Computed values

La₃CuGeSe₇ in P6₃, antimony atom occupying a selenium lattice site (site 1 of 3), substitution level 1/14 by GGA-PBEsol => total magnetic moment per cell 0.999 Bohr magnetons, maximum local spin moment 0.208 Bohr magnetons
Zn₃In₂S₆ in P3m1, neutral vacancy on the indium sublattice (6-fold site), calculated in a cell of 33 atoms by DFT-LDA (remark: doubtful: the moment doesn't fit the electron count, so bands are partly filled on this k-mesh) => total magnetic moment per cell 1.249 Bohr magnetons, maximum local spin moment 0.275 Bohr magnetons
open-framework Si (Si24), neutral silicon self-interstitial, calculated in a cell of 36 atoms by PBE0 (remark: doubtful) => total magnetic moment per cell 0.500 Bohr magnetons, maximum local spin moment 0.083 Bohr magnetons
ordered AlP₀.₅As₀.₅ in P3m1, neutral vacancy on the arsenic sublattice, +1.2% biaxial strain in the (0001) plane, 36-atom supercell by HSE (remark: doubtful) => total magnetic moment per cell 1 Bohr magnetons
HfZrSe₃S₃ in Pm, phosphorus atom occupying a sulfur lattice site (site 3 of 3), substitution level 1/12 by PBE+D3(BJ) (remark: doubtful: the moment doesn't fit the electron count, so bands are partly filled on this k-mesh) => total magnetic moment per cell 0.706 Bohr magnetons, maximum local spin moment 0.116 Bohr magnetons
cubic SrTiO3 in Pm-3m, neutral Ti-on-Sr antisite, 40-atom cell by AM05 => total magnetic moment per cell 1.968 Bohr magnetons, maximum local spin moment 1.440 Bohr magnetons
CdZn₂S₃ in P3m1, neutral vacancy on the cadmium sublattice, calculated in a cell of 24 atoms by GGA-PBEsol (remark: doubtful: the moment doesn't fit the electron count, so bands are partly filled on this k-mesh) => total magnetic moment per cell 0.778 Bohr magnetons, maximum local spin moment 0.092 Bohr magnetons
rock-salt CdS in Fm-3m, Bi substituting for S, 1 in 16 by GGA-PBEsol (remark: doubtful: the moment doesn't fit the electron count, so bands are partly filled on this k-mesh) => total magnetic moment per cell 0.776 Bohr magnetons, maximum local spin moment 0.090 Bohr magnetons
NaBiF2Cl2 in P4mm, S substituting for Cl (next to 4 Bi, 4 Cl, 4 F and 1 Na), 1 in 8 by GGA-PBE => total magnetic moment per cell 1 Bohr magnetons, maximum local spin moment 0.404 Bohr magnetons
ordered Ga₀.₅Al₀.₅N in R3m, lead atom occupying a gallium lattice site, substitution level 1/7 by GGA-PBE => total magnetic moment per cell 0.926 Bohr magnetons, maximum local spin moment 0.171 Bohr magnetons
LuBi₂O₄Cl in P4/mmm, titanium atom occupying a bismuth lattice site, Ti doping level: 25% by SCAN => total magnetic moment per cell 1 Bohr magnetons, maximum local spin moment 0.764 Bohr magnetons
HgS in P6₃mc, neutral vacancy on the mercury sublattice (site 3 of 3), calculated in a cell of 36 atoms by revPBE (remark: doubtful) => total magnetic moment per cell 0.452 Bohr magnetons, maximum local spin moment 0.068 Bohr magnetons
WMoS₂Se₂ in P-6m2, antimony atom occupying a selenium lattice site, substitution level 1/8 by DFT-LDA (remark: doubtful: the moment doesn't fit the electron count, so bands are partly filled on this k-mesh) => total magnetic moment per cell 0.516 Bohr magnetons, maximum local spin moment 0.109 Bohr magnetons
ordered Al₀.₇₅Ga₀.₂₅N in Pm-3m, oxygen atom occupying a nitrogen lattice site (next to 6 Al), substitution level 1/16 by GGA-PBEsol (remark: doubtful) => total magnetic moment per cell 0.343 Bohr magnetons, maximum local spin moment 0.050 Bohr magnetons
NaMnO₂ in P-1, platinum atom occupying a manganese lattice site, substitution level 1/8 by r²SCAN => total magnetic moment per cell 3 Bohr magnetons, maximum local spin moment 3.643 Bohr magnetons
Sc₂InAlN₄ in I-4m2, cadmium atom occupying a scandium lattice site (site 1 of 2), substitution level 1/8 by LAK (remark: doubtful) => total magnetic moment per cell 0.477 Bohr magnetons, maximum local spin moment 0.077 Bohr magnetons
MgCdS2 in P3m1, P substituting for S (next to 1 Cd and 3 Mg), 1 in 18 by GGA-PBEsol => total magnetic moment per cell 0.997 Bohr magnetons, maximum local spin moment 0.232 Bohr magnetons
La4HfZr3O14 in R-3m, H substituting for O (next to 2 Zr), 1 in 28 by GGA-PBEsol => total magnetic moment per cell 1 Bohr magnetons, maximum local spin moment 0.195 Bohr magnetons
CoSb₃ in Im-3, nickel atom occupying a cobalt lattice site, Ni doping level: 25% by DFT-LDA (remark: doubtful) => total magnetic moment per cell 0.000 Bohr magnetons, maximum local spin moment 0.000 Bohr magnetons
rhombohedral Ca3SiO5 in R3m, Na substituting for Ca (site 3 of 3), 1 in 9 by AM05 => total magnetic moment per cell 1 Bohr magnetons, maximum local spin moment 0.489 Bohr magnetons
In₂MnFeO₆ in P-6m2, mercury atom occupying an indium lattice site, substitution level 1/6 by HSE (remark: not the ground state) => total magnetic moment per cell 26 Bohr magnetons, maximum local spin moment 3.894 Bohr magnetons
ordered MoS₁.₅Te₀.₅ in P3m1, antimony atom occupying a tellurium lattice site, substitution level 1/4 by DFT-LDA (remark: doubtful) => total magnetic moment per cell 0.002 Bohr magnetons, maximum local spin moment 0.000 Bohr magnetons
defect chalcopyrite CdAl2S4 in I-4, In substituting for Cd, 1 in 5 by GGA-PBE => total magnetic moment per cell 0.926 Bohr magnetons, maximum local spin moment 0.317 Bohr magnetons
alpha-Sr3P2O8 in R-3m, neutral P vacancy, 52-atom cell by PBEsol+D3 => total magnetic moment per cell 1 Bohr magnetons, maximum local spin moment 0.257 Bohr magnetons